{"compound": "non-crystalline In-Zn oxide of metal composition In:Zn = 1:1", "system": "In atom (with a share of the trapped electrons; neighbours O at 2.13, 2.15, 2.23 and 2.28 Å; nearest metal Zn at 2.61 Å; 4.44 Å from the defect) at interstitial H (charge -1; as a hydroxyl; nearest metals Zn at 2.3 Å, In at 2.5 Å, Zn at 2.5 Å, Zn at 2.7 Å and In at 3.0 Å)", "method": "r2SCAN ΔSCF", "remark": "not checked against measurements; a learned potential made the glass; it may ionize in a larger cell; metals trap two of the electrons, and in HSE06 such forms are almost never as stable as charge +1; includes a lasting rearrangement of the glass; without the cell's charged background, about 0.2 eV higher per unit of positive charge", "core-level In 3d binding-energy shift (relative to its element's mean in the defect-free film) [eV]": -0.69}
{"compound": "HfO2/SiO2/(110) Si heterostructure", "system": "O atom (bonded to 3 Hf at 2.00 to 2.20 Å; 2.7 Å from the defect's centre; 4.8 Å into the amorphous HfO2 from the SiO2/HfO2 interface nearest the channel's lower face) at interstitial H (charge -1; 3.7 Å into the amorphous HfO2 from the SiO2/HfO2 interface nearest the channel's lower face) in a stack", "method": "PBEsol ΔSCF on HSE06 geometries", "remark": "atoms' shifts narrowly missed their lab check; one small model of the interface; includes a wider rearrangement of the stack", "core-level O 1s binding-energy shift (relative to the same atom without the defect) [eV]": -0.09, "initial-state part of the O 1s shift (relative to the same atom without the defect) [eV]": -0.04, "final-state (screening) part of the O 1s shift (relative to the same atom without the defect) [eV]": -0.05}
{"compound": "Ru2Si", "space_group": "Pnma", "system": "free-standing 0.61 nm diameter [100] nanowire, 12 atoms per repeat, as Ru8Si4", "method": "r2SCAN meta-GGA", "remark": "magnetic here, unlike the bulk, perhaps spuriously; functionals differ widely on its moments", "density of states at the Fermi level (broadened, with the Fermi level inside its gap) [states/(eV atom)]": 0.230}
{"compound": "cristobalite-like GeSe2", "space_group": "I-42d", "system": "Cd on Ge's site, with the pure elements as reservoirs", "method": "rev-vdW-DF2 with HSE06 band edges", "remark": "not checked against measurements", "formation energy with Fermi level in mid gap [eV]": 0.85, "most stable charge with Fermi level in mid gap [e]": -1}
{"compound": "Al2O3(1-102) (α phase, clean surface)", "system": "etch step CHF3(g) → CHF2 (on 1 Al and 1 O) + F (on 1 Al) (CHF3 breaking its C-F bond), simulation box with 1.22 nm² in-plane area", "method": "RPBE//r2SCAN+rVV10", "remark": "not checked against measurements", "activation barrier (from the adsorbed state) [eV]": 1.35, "transition-state energy (relative to the separated reactants) [eV]": 1.47, "reverse barrier [eV]": 2.42, "overall barrier (largest rise from any state to a later one) [eV]": 1.47}
{"compound": "Cl* on Si-terminated Mo3Si(110) with O preadsorbed at a coverage of 8.9 nm⁻²", "system": "slab area 1.35 × 10⁻¹⁴ cm² per cell", "method": "RPBE//rev-vdW-DF2", "remark": "the same calculation in rev-vdW-DF2 missed its lab check on clean surfaces; the surface itself rearranges; the layer has a lower arrangement that the search missed", "adsorption energy (negative if bound) [eV]": -3.10}
{"compound": "non-crystalline Ga-Zn oxide of metal composition Ga:Zn = 5:1", "system": "H atom (neighbours Ga at 1.66 Å (which has 4 O), Ga at 1.87 Å (4 O); nearest O at 2.24 and 2.35 Å) at interstitial H (charge -1; as H on metal; nearest metals Ga at 1.7 Å, Ga at 1.9 Å, Ga at 2.7 Å, Ga at 3.3 Å and Ga at 3.4 Å)", "method": "HSE06 on r2SCAN geometries", "remark": "such values missed their lab check, which had only other elements; a learned potential made the glass; usually not the lowest form at this charge", "quadrupole coupling C_Q of ²H [MHz]": 0.049, "field-gradient asymmetry η": 0.66}
{"compound": "gas-phase reaction of the precursor Rh(hfac)(CO) with the co-reactant HCl, giving RhH(hfac)Cl(CO) by oxidative addition", "system": "hfac: hexafluoroacetylacetonate", "method": "r2SCAN-D4//ωB97X-D3(BJ)", "remark": "the same calculation in ωB97M-V missed its lab check on activation energies", "transition-state enthalpy at 298 K (relative to the separated reactants, singlet path, step 1 of 2) [kJ/mol]": -88.9}
{"compound": "non-crystalline Ga-Zn oxide of metal composition Ga:Zn = 1:1", "system": "O atom (bonded to 2 Ga and 1 Zn; to 2 Ga and 2 Zn without the defect; 3.60 Å from the defect) at interstitial H (charge +1; as a hydroxyl; nearest metals Zn at 2.4 Å, Zn at 2.4 Å, Zn at 2.6 Å, Ga at 2.7 Å and Zn at 2.7 Å)", "method": "HSE06 on r2SCAN geometries", "remark": "such values missed their lab check; a learned potential made the glass; includes a lasting rearrangement of the glass", "quadrupole coupling C_Q of ¹⁷O [MHz]": 4.52}
{"compound": "HfN", "space_group": "Fm-3m, No. 225", "system": "free-standing 0.6 nm diameter [110] nanowire, Hf4N4 per period, 8 atoms in total", "method": "r2SCAN meta-GGA", "remark": "magnetic here, unlike the bulk, perhaps spuriously; another spin state competes", "largest atomic magnetic moment [μB]": 0.51, "lowest atomic magnetic moment (negative if opposed to the largest) [μB]": -0.46, "net sum of the atomic magnetic moments (per 8-atom cell) [μB]": 0.47}
{"compound": "NH3-mediated Ge–Si bond hydrolysis in Ge(SiH3)3–SiH3 (SiGe cluster model) in water", "system": "extra explicit waters: 3, etchant: 1 M, mechanism: direct (no adduct), path: alternative to the lowest found", "method": "ωB97M-V/SMD//B3LYP-D4", "remark": "this method missed its lab check; ωB97M-V's barriers for Ge and SiGe are far above those from measured etch rates", "Gibbs energy barrier at 25 °C (largest rise from the reactants or any minimum reached first) [kJ/mol]": 187.8}
{"compound": "wurtzite AlN", "space_group": "P63mc", "system": "Ir on Al's site, charge +1, spin 1/2, about C1 symmetry, nucleus: N with 3 Al at 1.87 to 1.92 Å and 1 Ir at 1.99 Å, 1.99 Å from the atom with the most spin", "method": "DD-PBE0 on HSE06 geometries", "isotropic ¹⁴N hyperfine coupling a [MHz]": 10.1, "axial ¹⁴N hyperfine coupling b (A∥ = a + 2b) [MHz]": 6.39, "quadrupole coupling eQVzz/h of ¹⁴N [MHz]": 2.63, "net spin on the atom (in its Voronoi cell) [electrons]": 0.111}
{"compound": "hydroxyl-covered monoclinic ZrO2(-111) with a bridging OH density of 4.5 × 10¹⁴ cm⁻²", "system": "Cl atom (in BCl2; bonded to B, and to Zr of the surface; one of 2 alike) of the adsorbed product of the step O-H* + BCl3 → O-BCl2* + HCl, adsorption density 0.75 nm⁻²", "method": "r2SCAN ΔSCF on r2SCAN+rVV10 geometries", "remark": "not checked against measurements; the product may have lower forms", "core-level Cl 2p3/2 binding-energy shift (relative to Cl bonded to B in gaseous BCl3) [eV]": -3.23, "initial-state part of the Cl 2p3/2 shift (relative to Cl bonded to B in gaseous BCl3) [eV]": -1.48, "final-state (screening) part of the Cl 2p3/2 shift (relative to Cl bonded to B in gaseous BCl3) [eV]": -1.75}
{"compound": "zircon-type ZrSiO4", "system": "N substitutional on O, total magnetic moment 1 μB for q = +2 and 0 μB for q = +1, metastable configuration at q = +2", "method": "DD-r2SCAN", "remark": "one charge is never the lowest (negative U); the same atoms are lower as another defect", "mass-weighted displacement ΔQ between the charge states (+2/+1) [amu^½ Å]": 2.13, "largest displacement of an atom between the charge states (+2/+1) [Å]": 0.22}
{"compound": "first transition state in the aqueous cleavage of the Si-O bond of Si(OH)3-OH by HF2⁻", "system": "6 further explicit waters, etchant at 1 mol/L, associative path; at this point: Si-F forms", "method": "B3LYP-D4/C-PCM", "Si-O distance (bond to the leaving group) [Å]": 1.665, "magnitude of the imaginary frequency [cm-1]": 173, "Si-F distance (forming bond) [Å]": 2.166, "angle between the forming bond and the bond to the leaving group [degrees]": 81}
{"compound": "cubic In2O3", "system": "Ag substitutional on In, 6-fold O-coordinated In site, mean distance 2.18 Å, total magnetic moment 0 μB for q = +2 and 1 μB for q = +1", "method": "r2SCAN meta-GGA", "remark": "such energies were too low in their lab check", "vertical emission energy if radiative (electron capture at charge +2) [eV]": 0.84}
{"compound": "lone Ga ad-atom directly on InP(110), with no layer in between", "method": "transition-state theory on PBEsol with r2SCAN+rVV10's prefactor", "remark": "the same calculation in r2SCAN+rVV10 missed its lab check on barriers", "rate per path of hopping in the easiest direction (25 °C) [s⁻¹]": 4.7e+06, "rate per path of hopping in the easiest direction (100 °C) [s⁻¹]": 6.3e+07, "rate per path of hopping in the easiest direction (250 °C) [s⁻¹]": 1.2e+09, "rate per path of hopping in the easiest direction (400 °C) [s⁻¹]": 6.3e+09}
{"compound": "diamond cubic Si", "space_group": "Fd-3m", "system": "In on Si's site next to Se on Si's site, charge 0, spin 1/2, about C3v symmetry, nucleus: Si with 4 Si at 2.35 to 2.36 Å, 5.82 Å from the atom with the most spin, mean of 6 alike", "method": "HSE06 hybrid DFT", "remark": "probably depends on the cell's size", "net spin on the atom (in its Voronoi cell) [electrons]": 0.008, "net s spin on the atom (in its PAW sphere) [electrons]": 0.002, "net p spin on the atom (in its PAW sphere) [electrons]": 0.002}
{"compound": "pre-reaction complex of the gas-phase protolysis Ta(CH3)3Cl2 + HCOOH → Ta(HCOO)(CH3)3Cl + HCl", "system": "spin multiplicity 1", "method": "ωB97X-D3(BJ)", "Ta-Cl distance (bond that the reaction breaks) [Å]": 2.40, "Ta-Cl Mayer bond order (bond that the reaction breaks)": 0.93, "H-O distance (bond that the reaction breaks) [Å]": 0.99, "H-O Mayer bond order (bond that the reaction breaks)": 0.89, "Ta-O distance (bond that the reaction forms) [Å]": 2.48, "Ta-O Mayer bond order (bond that the reaction forms)": 0.22}
{"compound": "Br-doped wurtzite CdSe (P6₃mc) with 6.25% of the Se sites replaced by Br (1.1×10²¹ cm⁻³)", "system": "non-SOC calculation, ordered array of charge-neutral dopants, undoped r2SCAN+rVV10 cell parameters", "method": "LAK on r2SCAN geometries", "remark": "not checked against measurements", "number of free electrons per dopant": 1}
{"compound": "ZrN", "space_group": "Fm-3m, No. 225", "system": "vacancy-assisted Ge migration, substitutional on the N site, paired with V_N", "method": "RPBE on r2SCAN geometries", "remark": "the same calculation in r2SCAN missed its lab check", "activation energy of diffusion at a fixed vacancy concentration [eV]": 3.06}
{"compound": "bare 4H-SiC(11-20)", "system": "C atom (in C2H3O2; bonded to 3 H and C) of reacted acetic acid (split into C2H3O2 (on C and Si) and H (on C)), coverage 0.93 per nm²", "method": "r2SCAN+rVV10", "remark": "other products may be lower", "bond length C-H [Å]": 1.09, "bond length C-C [Å]": 1.51, "height above the adsorbate-free surface's top heavy atom [Å]": 2.6}
{"compound": "an O vacancy in amorphous In-W oxide (In:W = 5:1)", "system": "mean over sites", "method": "r2SCAN meta-GGA", "remark": "a learned potential made the glass; not checked against measurements; the RPA puts such levels lower in energy; single trapped electrons weren't searched, and may be lower in hybrids; leaves out sites that trap nothing; at some sites another trap is over 1 eV lower", "transition level below conduction band (+2/0) [eV]": -0.22, "transition level below conduction band (+2/0, after any downhill hop at each charge) [eV]": -0.37, "transition level below conduction band (+2/0, with both charges kept at one site) [eV]": 0.06}
{"compound": "bilayer of GaSe-type GaInSe2 (Se-Ga-In-Se from the bottom) on GaSe-type GaInSe2 (Se-In-Ga-Se from the bottom) in AbbA BaaB stacking", "system": "anion positions in capital letters, lowest atomic plane first", "method": "rev-vdW-DF2", "remark": "not checked against measurements", "interlayer shear mode of rigid layers [cm-1]": 12.0, "interlayer breathing mode of rigid layers [cm-1]": 24.2}